Simulation summary

* Zr3TiWSi3 in P-6c2, Sc substituting for Zr, 1 in 12: AM05 density of states within about 0.4 eV of the Fermi level 0.579 states/eV per atom
* Cu₄In₂SbSn in Pm: r2SCAN meta-GGA formation energy 0.06 eV per atom
* SrMg2Ag, (001) film, about 13 Å thick, with Zn for the outermost Mg: DFT (PBEsol) (remark: doubtful) density of states within about 0.2 eV of the Fermi level 0.547 states/eV per atom
* HISr in P4/nmm, 2D slab, thickness of 2 layers: r²SCAN+D3(BJ) electron affinity 2.40 eV
* Au₃Y₄Zn in P4/mmm, Sn_{Zn} defect, 1 out of 4: SevenNet-l3i5 (machine-learned potential) substitution energy -0.76 eV
* SeZn(112̄0) surface in R3m, 8.0 Å thick: HSE06 hybrid DFT ionization energy 6.47 eV; vs observed: SeZn (F-43m): ionisation energy 6.82 eV (vacuum-cleaved surface)
* BCaPdPt₃ in P6/mmm, Cu_{Pd} defect, 1 out of 6: r2SCAN meta-GGA substitution energy 0.12 eV
* Ni₂Rh₃ in I4/mmm, Au_{Rh} defect (next to 4 Ni and 8 Rh), 1 out of 15: r2SCAN meta-GGA lattice constant a 2.667 Å, lattice constant c 17.75 Å, mean distance from the doped site to its 12 nearest neighbours 2.688 Å, change in volume per atom 1.114 %
* 2H-BaNiO₃ in P6₃/mmc, Re_{Ni} defect, 1 out of 6: DFT (PBEsol) net spin moment of the cell 2.999 μB, largest spin moment on one atom 0.862 μB
* A15 IrMo₃, Hf_{Ir} defect, 1 out of 8: DFT (PBEsol) density of states within about 0.4 eV of the Fermi level 1.004 states/eV per atom
* Al₂NbPt₃ in P4/mmm: DFT (PBEsol) volume 14.8 Å³ per atom
* MgSe₂Zn(110) surface in I4̄2d, 6.2 Å thick: HSE06 hybrid DFT mean distance to the nearest neighbour 2.436 Å, distance between the film's outermost nuclei 4.458 Å, shortest distance between two atoms 2.378 Å